Relaxed structures from a DFT study of MoO2 adsorbed on Si-terminated Mo3Si(110) precovered with 11.8 O per nm²

They can include metastable forms and reference structures, such as a clean host or a free molecule. Learned potentials proposed many of the starting structures, and made any amorphous part.

A slab (Mo49O18Si24), relaxed in rev-vdW-DF2 with the first 32 atoms held:
91
Lattice="11.9807 0 0 -3.9936 11.2955 0 0 0 22.5" pbc="T T F"
Si 5.99 0 6
Si 9.984 1.412 6
Si 1.997 2.824 6
Si 5.99 4.236 6
Si -1.997 5.648 6
Si 1.997 7.06 6
Si 5.99 8.472 6
Si -1.997 9.884 6
Mo 0.499 0.706 6.865
Mo 3.494 0.706 6.865
Mo -0.499 3.53 6.865
Mo 8.486 3.53 6.865
Mo 4.493 6.354 6.865
Mo 7.488 6.354 6.865
Mo 0.499 9.178 6.865
Mo 3.494 9.178 6.865
Mo 7.987 0.706 7.729
Mo 5.99 2.118 7.729
Mo 3.994 3.53 7.729
Mo 1.997 4.942 7.729
Mo 0 6.354 7.729
Mo -1.997 7.766 7.729
Mo 7.987 9.178 7.729
Mo 5.99 10.589 7.729
Mo 1.498 2.118 8.594
Mo 10.483 2.118 8.594
Mo 6.489 4.942 8.594
Mo 9.485 4.942 8.594
Mo 2.496 7.766 8.594
Mo 5.491 7.766 8.594
Mo -1.498 10.589 8.594
Mo 1.498 10.589 8.594
Si 3.981 1.446 9.424
Si 7.944 2.834 9.45
Si 0.041 4.233 9.439
Si 0.008 0.043 9.499
Si 4.006 5.648 9.458
Si 7.996 7.048 9.48
Si 0.025 8.45 9.493
Si 3.984 9.881 9.506
Mo 6.513 0.715 10.283
Mo 9.439 0.664 10.35
Mo 2.527 3.562 10.313
Mo 1.508 6.329 10.32
Mo -1.467 6.37 10.306
Mo 5.463 3.493 10.353
Mo -2.519 9.128 10.352
Mo 6.536 9.239 10.355
Mo 9.965 3.542 11.004
Mo 0.027 10.623 11.022
Mo 5.977 6.335 11.104
Mo 2.02 0.706 11.215
Mo 3.986 7.775 11.195
Mo -0.053 2.177 11.274
Mo 7.977 4.938 11.307
Mo 2.006 9.202 11.373
Mo 4.517 2.023 12.029
Mo 7.502 2.015 12.042
Mo 0.443 4.98 12.046
Mo 3.492 5.044 12.141
Mo -0.573 7.728 12.09
Mo 8.541 7.727 12.112
Mo 7.534 10.693 12.113
Mo 4.54 10.659 12.199
Si 2.18 2.775 12.744
Si 6.123 8.51 12.805
Si 5.871 4.519 12.958
O 11.232 1.237 13.066
O 7.335 3.773 13.077
O 8.697 5.905 13.133
Si 9.907 2.224 13.233
O 0.69 3.233 13.207
Si 10.018 4.89 13.241
O 1.126 8.217 13.181
Si -1.259 10.151 13.215
O 2.666 10.229 13.191
O -2.581 11.155 13.158
Si 2.417 7.224 13.272
Si 1.271 11.129 13.277
O 1.922 5.637 13.414
O 8.664 1.149 13.541
O 5.814 1.4 13.517
O -0.718 5.963 13.497
O -1.854 8.616 13.524
O 3.476 3.28 13.625
O 6.038 10.034 13.562
Mo 4.904 6.719 13.882
O 9.968 3.554 14.262
O -0.016 10.665 14.254
O 5.822 5.221 14.51
O 3.351 7.448 14.641

A slab (Mo49O18Si24), relaxed in rev-vdW-DF2 with the first 32 atoms held:
91
Lattice="11.9807 0 0 -3.9936 11.2955 0 0 0 22.5" pbc="T T F"
Si 5.99 0 6
Si 9.984 1.412 6
Si 1.997 2.824 6
Si 5.99 4.236 6
Si -1.997 5.648 6
Si 1.997 7.06 6
Si 5.99 8.472 6
Si -1.997 9.884 6
Mo 0.499 0.706 6.865
Mo 3.494 0.706 6.865
Mo -0.499 3.53 6.865
Mo 8.486 3.53 6.865
Mo 4.493 6.354 6.865
Mo 7.488 6.354 6.865
Mo 0.499 9.178 6.865
Mo 3.494 9.178 6.865
Mo 7.987 0.706 7.729
Mo 5.99 2.118 7.729
Mo 3.994 3.53 7.729
Mo 1.997 4.942 7.729
Mo 0 6.354 7.729
Mo -1.997 7.766 7.729
Mo 7.987 9.178 7.729
Mo 5.99 10.589 7.729
Mo 1.498 2.118 8.594
Mo 10.483 2.118 8.594
Mo 6.489 4.942 8.594
Mo 9.485 4.942 8.594
Mo 2.496 7.766 8.594
Mo 5.491 7.766 8.594
Mo -1.498 10.589 8.594
Mo 1.498 10.589 8.594
Si 0.049 4.225 9.438
Si 3.995 5.643 9.437
Si -0.003 0.047 9.489
Si 3.987 1.448 9.46
Si 7.942 2.838 9.464
Si 7.996 7.042 9.477
Si 0.018 8.446 9.48
Si 3.984 9.892 9.496
Mo 6.496 0.722 10.293
Mo 9.438 0.667 10.345
Mo 5.462 3.511 10.337
Mo 1.484 6.339 10.301
Mo -1.469 6.369 10.304
Mo -2.523 9.114 10.349
Mo 6.546 9.247 10.349
Mo 2.527 3.531 10.367
Mo 9.969 3.547 11.007
Mo 0.035 10.585 11.011
Mo 2.018 0.632 11.134
Mo 5.998 6.337 11.095
Mo 4.019 7.805 11.151
Mo -0.018 2.189 11.302
Mo 7.941 4.929 11.355
Mo 2.025 9.18 11.373
Mo 0.441 4.994 12.03
Mo 3.532 5.155 12.024
Mo 7.483 2.006 12.066
Mo 4.572 2.06 12.119
Mo -0.575 7.724 12.086
Mo 8.548 7.722 12.116
Mo 7.548 10.689 12.108
Mo 4.548 10.642 12.186
Si 2.252 2.864 12.813
Si 6.141 8.494 12.803
O 11.258 1.234 13.07
O 7.285 3.801 13.055
Si 5.69 4.298 13.109
O -2.534 11.172 13.097
Si 9.925 2.22 13.223
O 0.708 3.238 13.167
Si 10.02 4.889 13.247
O 8.693 5.897 13.153
O 1.155 8.171 13.161
Si -1.226 10.152 13.221
O 2.692 10.169 13.176
Si 2.407 7.14 13.292
Si 1.308 11.097 13.284
O 8.69 1.14 13.53
O 5.94 1.326 13.538
O 1.931 5.557 13.463
O -0.714 5.962 13.498
O -1.849 8.625 13.52
O 6.037 10.02 13.551
O 3.269 2.146 13.813
Mo 4.924 6.672 13.849
O 9.978 3.546 14.259
O 0.038 10.594 14.255
O 5.818 5.21 14.562
O 3.382 7.426 14.616

A slab (Mo49O18Si24), relaxed in rev-vdW-DF2 with the first 32 atoms held:
91
Lattice="11.9807 0 0 -3.9936 11.2955 0 0 0 22.5" pbc="T T F"
Si 5.99 0 6
Si 9.984 1.412 6
Si 1.997 2.824 6
Si 5.99 4.236 6
Si -1.997 5.648 6
Si 1.997 7.06 6
Si 5.99 8.472 6
Si -1.997 9.884 6
Mo 0.499 0.706 6.865
Mo 3.494 0.706 6.865
Mo -0.499 3.53 6.865
Mo 8.486 3.53 6.865
Mo 4.493 6.354 6.865
Mo 7.488 6.354 6.865
Mo 0.499 9.178 6.865
Mo 3.494 9.178 6.865
Mo 7.987 0.706 7.729
Mo 5.99 2.118 7.729
Mo 3.994 3.53 7.729
Mo 1.997 4.942 7.729
Mo 0 6.354 7.729
Mo -1.997 7.766 7.729
Mo 7.987 9.178 7.729
Mo 5.99 10.589 7.729
Mo 1.498 2.118 8.594
Mo 10.483 2.118 8.594
Mo 6.489 4.942 8.594
Mo 9.485 4.942 8.594
Mo 2.496 7.766 8.594
Mo 5.491 7.766 8.594
Mo -1.498 10.589 8.594
Mo 1.498 10.589 8.594
Si 3.954 1.438 9.447
Si 0.037 4.239 9.419
Si 0.03 0.016 9.493
Si 7.945 2.845 9.48
Si 3.969 5.668 9.461
Si 7.997 7.042 9.493
Si 0.015 8.428 9.481
Si 4.004 9.893 9.466
Mo 9.418 0.676 10.34
Mo 6.468 0.757 10.291
Mo 5.435 3.519 10.32
Mo 2.526 3.574 10.321
Mo -1.47 6.394 10.336
Mo 6.529 9.231 10.349
Mo 1.482 6.325 10.38
Mo -2.522 9.128 10.362
Mo 9.993 3.548 11.01
Mo 0.012 10.547 11.012
Mo 6.005 6.273 11.123
Mo 4.085 7.775 11.142
Mo -0.013 2.109 11.189
Mo 2.068 9.264 11.152
Mo 2.057 0.643 11.351
Mo 7.972 4.912 11.369
Mo 0.371 4.868 12.012
Mo 7.441 2.026 12.079
Mo 4.531 2.064 12.054
Mo 8.555 7.699 12.128
Mo 7.516 10.697 12.107
Mo 3.539 5.005 12.205
Mo -0.484 7.698 12.186
Mo 4.525 10.658 12.161
Si 1.883 2.963 12.733
Si 2.238 7.142 12.757
Si 6.103 8.499 12.812
O 11.352 1.297 13.119
O 2.635 10.056 13.115
O -2.627 10.946 13.129
O 2.784 1.684 13.199
Si 9.948 2.18 13.2
O 7.313 3.794 13.166
O 8.743 5.874 13.171
Si 1.261 10.979 13.231
Si 5.934 4.661 13.309
Si 10.025 4.819 13.281
Si -1.266 9.997 13.258
O 8.686 1.126 13.51
O 5.828 1.233 13.473
O 4.632 3.638 13.453
O -0.645 5.799 13.531
O 6.034 10.046 13.527
O 1.929 4.354 13.614
O 1.003 7.722 13.619
O -1.893 8.483 13.575
Mo 4.624 6.928 13.975
O -0.004 10.514 14.242
O 9.993 3.475 14.279
O 5.846 5.632 14.653
O 3.508 7.789 14.928

A slab (Mo49O18Si24), relaxed in rev-vdW-DF2 with the first 32 atoms held:
91
Lattice="11.9807 0 0 -3.9936 11.2955 0 0 0 22.5" pbc="T T F"
Si 5.99 0 6
Si 9.984 1.412 6
Si 1.997 2.824 6
Si 5.99 4.236 6
Si -1.997 5.648 6
Si 1.997 7.06 6
Si 5.99 8.472 6
Si -1.997 9.884 6
Mo 0.499 0.706 6.865
Mo 3.494 0.706 6.865
Mo -0.499 3.53 6.865
Mo 8.486 3.53 6.865
Mo 4.493 6.354 6.865
Mo 7.488 6.354 6.865
Mo 0.499 9.178 6.865
Mo 3.494 9.178 6.865
Mo 7.987 0.706 7.729
Mo 5.99 2.118 7.729
Mo 3.994 3.53 7.729
Mo 1.997 4.942 7.729
Mo 0 6.354 7.729
Mo -1.997 7.766 7.729
Mo 7.987 9.178 7.729
Mo 5.99 10.589 7.729
Mo 1.498 2.118 8.594
Mo 10.483 2.118 8.594
Mo 6.489 4.942 8.594
Mo 9.485 4.942 8.594
Mo 2.496 7.766 8.594
Mo 5.491 7.766 8.594
Mo -1.498 10.589 8.594
Mo 1.498 10.589 8.594
Si 4.028 1.403 9.447
Si -0.027 4.23 9.448
Si 3.968 5.645 9.421
Si 4.008 9.892 9.437
Si 8.016 2.814 9.475
Si 8 7.074 9.46
Si -0.004 8.459 9.462
Si 7.925 11.279 9.479
Mo 5.465 3.482 10.284
Mo 2.552 3.581 10.334
Mo -2.559 9.152 10.323
Mo 6.49 9.211 10.338
Mo 9.44 0.684 10.44
Mo 6.533 0.775 10.37
Mo 1.459 6.304 10.402
Mo -1.458 6.412 10.376
Mo 1.978 0.697 11
Mo 2.073 9.164 11.037
Mo 0.004 2.103 11.121
Mo 8.047 4.973 11.11
Mo 5.997 6.314 11.087
Mo 3.992 7.674 11.141
Mo -0.025 10.539 11.142
Mo 9.973 3.6 11.384
Mo 4.438 2.117 12.051
Mo 0.491 4.72 12.053
Mo -0.42 7.949 12.131
Mo 4.448 10.326 12.104
Mo 8.586 7.885 12.207
Mo 7.463 10.555 12.22
Mo 3.431 4.741 12.319
Mo 7.303 2.041 12.381
Si 6.013 4.232 12.674
Si 6.079 8.217 12.75
Si 1.799 11.191 12.709
Si 9.771 1.217 13.018
O 0.603 2.832 13.037
Si 1.858 6.829 13.038
O 3.514 6.903 13.044
O 9.155 2.767 13.123
O -0.574 9.839 13.14
O 2.625 9.817 13.101
Si 1.99 1.951 13.24
O -1.215 4.598 13.187
Si -1.996 10.679 13.24
Si 9.541 5.684 13.299
O -1.858 7.23 13.507
O 8.326 0.55 13.564
O 5.755 1.26 13.646
O 3.238 3.012 13.57
O 1.782 5.234 13.584
O -3.201 9.573 13.565
O 5.834 9.638 13.56
O 11.121 0.678 13.689
O 0.798 7.761 13.778
Mo 6.827 6.1 14.014
O 2.03 0.671 14.31
O 8.537 5.48 14.604
O 5.643 6.515 15.145

A slab (Mo48O16Si24), relaxed in rev-vdW-DF2 with the first 32 atoms held:
88
Lattice="11.9807 0 0 -3.9936 11.2955 0 0 0 22.5" pbc="T T F"
Si 5.99 0 6
Si 9.984 1.412 6
Si 1.997 2.824 6
Si 5.99 4.236 6
Si -1.997 5.648 6
Si 1.997 7.06 6
Si 5.99 8.472 6
Si -1.997 9.884 6
Mo 0.499 0.706 6.865
Mo 3.494 0.706 6.865
Mo -0.499 3.53 6.865
Mo 8.486 3.53 6.865
Mo 4.493 6.354 6.865
Mo 7.488 6.354 6.865
Mo 0.499 9.178 6.865
Mo 3.494 9.178 6.865
Mo 7.987 0.706 7.729
Mo 5.99 2.118 7.729
Mo 3.994 3.53 7.729
Mo 1.997 4.942 7.729
Mo 0 6.354 7.729
Mo -1.997 7.766 7.729
Mo 7.987 9.178 7.729
Mo 5.99 10.589 7.729
Mo 1.498 2.118 8.594
Mo 10.483 2.118 8.594
Mo 6.489 4.942 8.594
Mo 9.485 4.942 8.594
Mo 2.496 7.766 8.594
Mo 5.491 7.766 8.594
Mo -1.498 10.589 8.594
Mo 1.498 10.589 8.594
Si 3.975 1.431 9.423
Si -0.002 0.038 9.5
Si 7.949 2.814 9.461
Si 0.043 4.214 9.457
Si 4.006 5.627 9.451
Si 7.983 7.07 9.458
Si 0.029 8.444 9.488
Si 3.974 9.887 9.51
Mo 6.512 0.744 10.338
Mo 5.484 3.466 10.327
Mo 2.543 3.559 10.344
Mo 1.504 6.301 10.326
Mo -1.433 6.368 10.317
Mo 6.514 9.247 10.321
Mo 9.43 0.669 10.359
Mo -2.528 9.111 10.353
Mo 9.945 3.529 11.009
Mo 0.001 10.605 11.024
Mo 8.02 4.983 11.12
Mo 5.956 6.365 11.134
Mo 1.973 0.674 11.227
Mo 3.978 7.747 11.155
Mo -0.075 2.142 11.299
Mo 1.991 9.245 11.335
Mo 4.49 1.975 12.016
Mo 0.454 4.945 12.101
Mo -0.576 7.689 12.128
Mo 8.498 7.673 12.082
Mo 7.477 10.658 12.124
Mo 7.409 2.109 12.195
Mo 3.577 4.87 12.19
Mo 4.518 10.643 12.19
Si 5.984 4.396 12.715
Si 6.076 8.418 12.731
Si 2.146 2.706 12.76
Si 2.239 7.032 12.801
O 11.182 1.201 13.089
O 8.606 5.806 13.101
O 0.665 3.194 13.232
Si 9.954 4.842 13.229
Si -1.324 10.085 13.219
O 2.639 10.193 13.176
O -2.629 11.104 13.172
Si 9.845 2.173 13.25
O 1.145 8.154 13.254
Si 1.208 11.028 13.293
O 5.682 1.302 13.537
O 2.051 5.574 13.547
O -0.771 5.908 13.513
O -1.91 8.551 13.527
O 8.619 1.087 13.575
O 3.465 3.209 13.619
O 5.944 9.865 13.586
O 6.945 3.527 13.677
O 9.922 3.511 14.259
O -0.08 10.562 14.261
